Calculations on tetragonal intermetallic Pd₂CuAgAu₄ (#123) with r²SCAN yield a Pd 4d PDOS at E_F (states/eV/Pd atom) of 0.30, a Cu 3d PDOS at E_F (states/eV/Cu atom) of 0.10, an Ag 4d PDOS at E_F (states/eV/Ag atom) of 0.045 and an Au 5d PDOS at E_F (states/eV/Au atom) of 0.11.

Calculations on monoclinic AuGeTe₃ (#12) with r2SCAN+rVV10 yield an Au 5d PDOS at E_F (states/eV/Au atom) of 0.16, a Ge 4s PDOS at E_F (states/eV/Ge atom) of 0.073, a Ge 4p PDOS at E_F (states/eV/Ge atom) of 0.076, a Te 5s PDOS at E_F (states/eV/Te atom) of 0.018 and a Te 5p PDOS at E_F (states/eV/Te atom) of 0.33.

With r²SCAN, we obtain for cubic intermetallic SrCaPd₄ (#216) a Sr 4d PDOS at E_F (states/eV/Sr atom) of 0.22, a Ca 3d PDOS at E_F (states/eV/Ca atom) of 0.13 and a Pd 4d PDOS at E_F (states/eV/Pd atom) of 0.35.

Calculations on orthorhombic intermetallic TiNi₄Zn₃ (#51) with r²SCAN yield a Ti 3d PDOS at E_F (states/eV/Ti atom) of 0.73, a Ni 3d PDOS at E_F (states/eV/Ni atom) of 0.35 and a Zn 3d PDOS at E_F (states/eV/Zn atom) of 0.009.

Calculations on orthorhombic intermetallic La₂Pd₃Al₂ (#63) with r²SCAN yield a La 5d PDOS at E_F (states/eV/La atom) of 0.76, a La 4f PDOS at E_F (states/eV/La atom) of 0.074, a Pd 4d PDOS at E_F (states/eV/Pd atom) of 0.13 and an Al 3p PDOS at E_F (states/eV/Al atom) of 0.45.

Calculations on hexagonal intermetallic PtGa (#194) with r²SCAN yield a Pt 5d PDOS at E_F (states/eV/Pt atom) of 0.13, a Ga 4s PDOS at E_F (states/eV/Ga atom) of 0.073 and a Ga 4p PDOS at E_F (states/eV/Ga atom) of 0.21.

With r2SCAN+rVV10, we obtain for monoclinic chromium tantalum telluride CrTa₂Te₆ (#12) a Cr 3d PDOS at E_F (states/eV/Cr atom) of 0.16, a Ta 5d PDOS at E_F (states/eV/Ta atom) of 0.77, a Te 5s PDOS at E_F (states/eV/Te atom) of 0.008 and a Te 5p PDOS at E_F (states/eV/Te atom) of 0.21.

With r²SCAN, we obtain for ScPd7 (Fm-3m) a Sc 3d PDOS at E_F (states/eV/Sc atom) of 0.11 and a Pd 4d PDOS at E_F (states/eV/Pd atom) of 0.92.

With r²SCAN, we obtain for orthorhombic lutetium zinc germanide Lu₄Zn₅Ge₆ (#36) a Lu 5d PDOS at E_F (states/eV/Lu atom) of 0.099, a Lu 4f PDOS at E_F (states/eV/Lu atom) of 0.001, a Zn 3d PDOS at E_F (states/eV/Zn atom) of 0.004, a Ge 4s PDOS at E_F (states/eV/Ge atom) of 0.007 and a Ge 4p PDOS at E_F (states/eV/Ge atom) of 0.076.

Calculations on orthorhombic copper gold silicide Cu₂AuSi (#47) with r²SCAN yield a Cu 3d PDOS at E_F (states/eV/Cu atom) of 0.10, an Au 5d PDOS at E_F (states/eV/Au atom) of 0.075 and a Si 3p PDOS at E_F (states/eV/Si atom) of 0.37.

With r²SCAN, we obtain for tetragonal scandium rhodium germanide ScRh₂Ge (#139) a Sc 3d PDOS at E_F (states/eV/Sc atom) of 0.22, a Rh 4d PDOS at E_F (states/eV/Rh atom) of 0.23, a Ge 4s PDOS at E_F (states/eV/Ge atom) of 0.018 and a Ge 4p PDOS at E_F (states/eV/Ge atom) of 0.21.

Calculations on cubic intermetallic HfCr₂ (#227) with r²SCAN yield a Hf 5d PDOS at E_F (states/eV/Hf atom) of 0.40 and a Cr 3d PDOS at E_F (states/eV/Cr atom) of 0.36.

With r²SCAN, we obtain for Th2ScNi2 (P4/mbm) a Th 6d PDOS at E_F (states/eV/Th atom) of 0.80, a Th 5f PDOS at E_F (states/eV/Th atom) of 0.27, a Sc 3d PDOS at E_F (states/eV/Sc atom) of 0.62 and a Ni 3d PDOS at E_F (states/eV/Ni atom) of 0.24.

With r²SCAN, we obtain for FeCo5Pt12 (Cmmm) a Fe 3d PDOS at E_F (states/eV/Fe atom) of 0.33, a Co 3d PDOS at E_F (states/eV/Co atom) of 0.75 and a Pt 5d PDOS at E_F (states/eV/Pt atom) of 0.34.

With r2SCAN+rVV10, we obtain for monoclinic Y₆PTe₃Se₂ (#12) an Y 4d PDOS at E_F (states/eV/Y atom) of 0.66, a P 3p PDOS at E_F (states/eV/P atom) of 0.033, a Te 5s PDOS at E_F (states/eV/Te atom) of 0.004, a Te 5p PDOS at E_F (states/eV/Te atom) of 0.068 and a Se 4p PDOS at E_F (states/eV/Se atom) of 0.044.

Calculations on VOSe (P3m1) with r2SCAN+rVV10 yield a V 3d PDOS at E_F (states/eV/V atom) of 1.38, an O 2p PDOS at E_F (states/eV/O atom) of 0.051 and a Se 4p PDOS at E_F (states/eV/Se atom) of 0.39.

With r²SCAN, we obtain for Ba2Au15In2 (R-3m) a Ba 5d PDOS at E_F (states/eV/Ba atom) of 0.52, an Au 5d PDOS at E_F (states/eV/Au atom) of 0.11, an In 5s PDOS at E_F (states/eV/In atom) of 0.073 and an In 5p PDOS at E_F (states/eV/In atom) of 0.82.

Calculations on hexagonal vanadium aluminum boride VAlB₄ (#191) with r²SCAN yield a V 3d PDOS at E_F (states/eV/V atom) of 0.64, an Al 3p PDOS at E_F (states/eV/Al atom) of 0.024 and a B 2p PDOS at E_F (states/eV/B atom) of 0.060.

Calculations on trigonal intermetallic TaWMo (#156) with r²SCAN yield a Ta 5d PDOS at E_F (states/eV/Ta atom) of 0.38, a W 5d PDOS at E_F (states/eV/W atom) of 0.31 and a Mo 4d PDOS at E_F (states/eV/Mo atom) of 0.32.

With r²SCAN, we obtain for Ti4C (R-3m) a Ti 3d PDOS at E_F (states/eV/Ti atom) of 0.92 and a C 2p PDOS at E_F (states/eV/C atom) of 0.069.

Calculations on orthorhombic intermetallic Ca₆Ag₅Bi (#71) with r²SCAN yield a Ca 3d PDOS at E_F (states/eV/Ca atom) of 0.46, an Ag 4d PDOS at E_F (states/eV/Ag atom) of 0.023, a Bi 6s PDOS at E_F (states/eV/Bi atom) of 0.017 and a Bi 6p PDOS at E_F (states/eV/Bi atom) of 0.18.

With r²SCAN, we obtain for tetragonal intermetallic YZr₂Co₃ (#123) an Y 4d PDOS at E_F (states/eV/Y atom) of 0.35, a Zr 4d PDOS at E_F (states/eV/Zr atom) of 0.41 and a Co 3d PDOS at E_F (states/eV/Co atom) of 0.15.

With r²SCAN, we obtain for orthorhombic intermetallic Y₂Zn₃Sn (#25) an Y 4d PDOS at E_F (states/eV/Y atom) of 1.33, a Zn 3d PDOS at E_F (states/eV/Zn atom) of 0.018, a Sn 5s PDOS at E_F (states/eV/Sn atom) of 0.010 and a Sn 5p PDOS at E_F (states/eV/Sn atom) of 0.24.

With r²SCAN, we obtain for Y2CrNiSi2C (Cm) an Y 4d PDOS at E_F (states/eV/Y atom) of 0.52, a Cr 3d PDOS at E_F (states/eV/Cr atom) of 0.87, a Ni 3d PDOS at E_F (states/eV/Ni atom) of 0.44, a Si 3p PDOS at E_F (states/eV/Si atom) of 0.21 and a C 2p PDOS at E_F (states/eV/C atom) of 0.13.

Calculations on CrRhTaO6 (P42nm) with r2SCAN+U yield a Cr 3d PDOS at E_F (states/eV/Cr atom) of 0.093, a Rh 4d PDOS at E_F (states/eV/Rh atom) of 0.33, a Ta 5d PDOS at E_F (states/eV/Ta atom) of 0.023 and an O 2p PDOS at E_F (states/eV/O atom) of 0.052.

With r²SCAN, we obtain for Ba3Ta4O12 (Im-3m) a Ba 5d PDOS at E_F (states/eV/Ba atom) of 0.034, a Ta 5d PDOS at E_F (states/eV/Ta atom) of 0.74 and an O 2p PDOS at E_F (states/eV/O atom) of 0.029.

With r2SCAN+rVV10, we obtain for triclinic Tl₃(SeH)₄ (#2) a Tl 6s PDOS at E_F (states/eV/Tl atom) of 0.15, a Tl 6p PDOS at E_F (states/eV/Tl atom) of 0.070, a H 1s PDOS at E_F (states/eV/H atom) of 0.001 and a Se 4p PDOS at E_F (states/eV/Se atom) of 0.23.

Calculations on tetragonal lanthanum iridium silicide LaIr₂Si (#141) with r²SCAN yield a La 5d PDOS at E_F (states/eV/La atom) of 0.29, a La 4f PDOS at E_F (states/eV/La atom) of 0.057, an Ir 5d PDOS at E_F (states/eV/Ir atom) of 0.28 and a Si 3p PDOS at E_F (states/eV/Si atom) of 0.17.

With r²SCAN, we obtain for orthorhombic copper oxide Cu₃O₄ (#72) a Cu 3d PDOS at E_F (states/eV/Cu atom) of 0.36 and an O 2p PDOS at E_F (states/eV/O atom) of 0.25.

With r²SCAN, we obtain for tetragonal strontium nickel iridium germanide SrNiIrGe₂ (#119) a Sr 4d PDOS at E_F (states/eV/Sr atom) of 0.33, a Ni 3d PDOS at E_F (states/eV/Ni atom) of 0.47, an Ir 5d PDOS at E_F (states/eV/Ir atom) of 0.48, a Ge 4s PDOS at E_F (states/eV/Ge atom) of 0.032 and a Ge 4p PDOS at E_F (states/eV/Ge atom) of 0.29.

Calculations on rhombohedral intermetallic Ba₂Rh₃Sn (#166) with r²SCAN yield a Ba 5d PDOS at E_F (states/eV/Ba atom) of 0.20, a Rh 4d PDOS at E_F (states/eV/Rh atom) of 0.57, a Sn 5s PDOS at E_F (states/eV/Sn atom) of 0.019 and a Sn 5p PDOS at E_F (states/eV/Sn atom) of 0.45.

With r²SCAN, we obtain for ZrNi4Ir (F-43m) a Zr 4d PDOS at E_F (states/eV/Zr atom) of 0.33, a Ni 3d PDOS at E_F (states/eV/Ni atom) of 0.63 and an Ir 5d PDOS at E_F (states/eV/Ir atom) of 0.83.